SbAsTe3 (Pnma) by PET-OMAD-S+D3(BJ) (machine-learned potential) → cell volume per atom 28 Å^3/atom
FeIr2Pd (R-3m) by SevenNet-l3i5 (machine-learned potential) → modulus of rigidity (Hill average) 83.86 GPa, polycrystalline Young's modulus (Hill) 227.0 GPa, single-crystal elastic constant C11 484.8 GPa, single-crystal elastic constant C12 240.4 GPa, single-crystal elastic constant C13 151.2 GPa, single-crystal elastic constant C33 339.6 GPa